Simulation summary

[HSE06 on r²SCAN geometries] amorphous In-Ga oxide (In:Ga = 1:2), O atom (bonded to 1 In and 2 Ga; 3.22 Å from the defect) at an O vacancy (charge +2; the missing O was bonded to 1 In and 2 Ga; nearest metals In at 2.1 Å, Ga at 2.2 Å, Ga at 2.4 Å, Ga at 3.0 Å and Ga at 3.7 Å) (remark: such values missed their lab check; a learned potential made the glass; includes a lasting rearrangement of the glass): ¹⁷O C_Q = 4.75 MHz
[HSE06 on r²SCAN geometries] amorphous mixed oxide of indium, gallium and zinc in the atomic proportions 10:1:1, O atom (bonded to 3 In and 1 Zn; 2.47 Å from the defect) at an O vacancy with one H 3.6 Å away (charge -1; as H on metal; the missing O was bonded to 3 In and 1 Zn; the metals nearest to the vacant site are In at 1.7 Å, In at 2.0 Å, In at 2.3 Å, In at 3.5 Å and In at 3.9 Å) (remark: such values missed their lab check; a learned potential made the glass; it may ionize in a larger cell; metals trap two of the electrons, and in HSE06 such forms are almost never as stable as charge +1): ¹⁷O C_Q = 3.16 MHz
[DFT-r2SCAN] amorphous mixed oxide of indium, gallium and zinc in the atomic proportions 1:1:4, O atom (bonded to 1 In and 2 Zn; 3.25 Å from the defect) at an O vacancy holding one H (charge +1; as H on metal; the missing O was bonded to 1 In and 2 Zn; nearest metals Zn at 1.7 Å, Zn at 1.7 Å, Zn at 2.8 Å, In at 3.0 Å and In at 3.3 Å) (remark: such values missed their lab check; a learned potential made the glass; includes a lasting rearrangement of the glass): ¹⁷O C_Q = 4.83 MHz, η_Q = 0.84
[HSE06 on r²SCAN geometries] amorphous In-Ga-Zn oxide (In:Ga:Zn = 5:1:3), O atom (bonded to 2 In and 2 Zn; 3.34 Å from the defect) at an O vacancy holding two H (charge 0; as two H on metals; the missing O was bonded to 2 In and 2 Zn; nearest metals In at 2.1 Å, Zn at 2.3 Å, In at 2.4 Å, Zn at 2.6 Å and Zn at 3.7 Å) (remark: such values missed their lab check; a learned potential made the glass): ¹⁷O C_Q = 2.66 MHz